crystal & symmetry & system & experimental value & method & remark & result \\
\hline
Pd2FeCo & Pmm2 & on the lattice of Mn2FeCo & - & LAK & - & electronic density of states near the Fermi level (within about 0.2 eV) 0.498 states/eV per atom; average Fermi velocity 4.467 10⁵ m/s; spin polarization around the Fermi energy -62.14 %; largest local magnetic moment (spin contribution) 2.923 μB \\
TiWN & Cm & -1.5% biaxial strain in the (001) plane & - & DFT (PBEsol) & - & electronic density of states near the Fermi level (within about 0.2 eV) 0.359 states/eV per atom; elastic strain energy 8.451 meV atom⁻¹; average in-plane normal stress (+ tensile, − compressive) -7.602 GPa \\
PdAuSn$_2$ intermetallic & P-3m1 & uniaxial [0001] strain of -1.5% & - & WC & - & electronic density of states near the Fermi level (within about 0.2 eV) 0.416 states/eV per atom; average Fermi velocity 8.448 10⁵ m/s \\
AlBAs2 & P-3m1 & - & - & r2SCAN meta-GGA & - & electronic density of states near the Fermi level (within about 0.2 eV) 0.351 states/eV per atom \\
Co$_4$InBi intermetallic & P-6m2 & - & - & DFT (PBEsol) & - & electronic density of states near the Fermi level (within about 0.2 eV) 1.726 states/eV per atom; spin polarization around the Fermi energy -61.29 %; largest local magnetic moment (spin contribution) 1.296 μB \\
HfWVC2 & R3m & - & - & SCAN & - & electronic density of states near the Fermi level (within about 0.2 eV) 0.289 states/eV per atom \\
ReMn$_2$Sn intermetallic & Fm-3m & - & - & DFT-LDA & doubtful & electronic density of states near the Fermi level (within about 0.2 eV) 0.895 states/eV per atom; average Fermi velocity 2.311 10⁵ m/s \\
InAlO3 & Pm-3m & - & - & DFT (PBE) & - & electronic density of states near the Fermi level (within about 0.2 eV) 0.270 states/eV per atom; Hill-averaged shear modulus G$_H$ 81.54 GPa; Young's modulus (Voigt–Reuss–Hill average) 212.4 GPa; single-crystal elastic constant C11 265.6 GPa; single-crystal elastic constant C12 136.1 GPa; single-crystal elastic constant C44 95.11 GPa \\
TeMoO$_6$ & - & two-dimensional crystal & - & DFT-LDA & doubtful & electronic density of states near the Fermi level (within about 0.2 eV) 0.229 states/eV per atom \\
zirconium tantalum niobium nitride (Zr$_2$TaNb$_2$N$_5$) & R3m & - & - & WC & - & electronic density of states near the Fermi level (within about 0.2 eV) 0.416 states/eV per atom \\
Zr2TiNbC2Si2 & Pmm2 & - & - & r2SCAN meta-GGA & - & electronic density of states near the Fermi level (within about 0.2 eV) 0.466 states/eV per atom \\
cubic ScN & - & - & - & PW91 & - & electronic density of states near the Fermi level (within about 0.2 eV) 0.019 states/eV per atom \\
SiSeH$_2$ & P4/mmm & in the unit cell of SiTeH$_2$ & - & rev-vdW-DF2 & - & electronic density of states near the Fermi level (within about 0.2 eV) 0.432 states/eV per atom \\
tantalum tungsten nitride (TaWN$_2$) & P-3m1 & - & - & LAK & - & electronic density of states near the Fermi level (within about 0.2 eV) 0.411 states/eV per atom; average Fermi velocity 5.905 10⁵ m/s \\
Be & P6$_3$/mmc & - & - & DFT-LDA & - & electronic density of states near the Fermi level (within about 0.2 eV) 0.058 states/eV per atom; unscreened plasma energy averaged over polarisation directions 5.652 eV; intraband plasma frequency ω$_p$ (E ∥ ab) 6.046 eV; intraband plasma frequency ω$_p$ (E ∥ c) 4.766 eV; orientation-averaged ρλ product 19.29 10⁻¹⁶ Ω m²; ρλ figure of merit for basal-plane transport 17.23 10⁻¹⁶ Ω m² \\
MnVAsBi & P3m1 & - & - & WC & - & electronic density of states near the Fermi level (within about 0.2 eV) 0.629 states/eV per atom; average Fermi velocity 2.217 10⁵ m/s; spin polarization around the Fermi energy -3.96 %; largest local magnetic moment (spin contribution) 2.794 μB \\
PbPdCo2O4 & P2/m & +1.5% uniaxial strain along [010], other dimensions held & - & DFT (PBEsol) & doubtful & electronic density of states near the Fermi level (within about 0.2 eV) 0.317 states/eV per atom \\
TlGaSTe & Fmmm & pressurized to 1 GPa & - & DFT-LDA & - & electronic density of states near the Fermi level (within about 0.2 eV) 0.241 states/eV per atom \\
L12 Pd$_3$Fe & Pm-3m & - & ordered moment 2.7 μB (Cu3Au type, for Fe) & DFT (PBEsol) & - & electronic density of states near the Fermi level (within about 0.2 eV) 0.818 states/eV per atom; average Fermi velocity 3.125 10⁵ m/s; spin polarization around the Fermi energy -43.05 %; largest local magnetic moment (spin contribution) 3.372 μB \\
CdTe & P63/mmc & - & - & DFT-LDA & - & electronic density of states near the Fermi level (within about 0.2 eV) 0.228 states/eV per atom; average Fermi velocity 4.962 10⁵ m/s \\
strontium zirconium ruthenium oxide (Sr$_2$ZrRuO$_6$) & P4/mmm & - & - & DFT (PBE) & - & electronic density of states near the Fermi level (within about 0.2 eV) 0.231 states/eV per atom; spin polarization around the Fermi energy -69.99 %; largest local magnetic moment (spin contribution) 1.405 μB \\
palladium cobalt ruthenium germanide (PdCo$_2$RuGe$_2$) & P-6m2 & pressurized to 20 GPa & - & DFT (PBE) & doubtful & electronic density of states near the Fermi level (within about 0.2 eV) 0.789 states/eV per atom; largest local magnetic moment (spin contribution) 0.002 μB \\
ThAu intermetallic & Cmcm & (001)-plane biaxial strain: +1.5%, cell clamped out of plane & - & DFT (PBEsol) & - & electronic density of states near the Fermi level (within about 0.2 eV) 1.098 states/eV per atom; average Fermi velocity 3.226 10⁵ m/s; elastic strain energy 7.450 meV atom⁻¹; average in-plane normal stress (+ tensile, − compressive) 3.099 GPa \\
zirconium telluride (ZrTe$_2$) & P-3m1 & - & - & PW91 & - & electronic density of states near the Fermi level (within about 0.2 eV) 0.336 states/eV per atom; average Fermi velocity 5.275 10⁵ m/s \\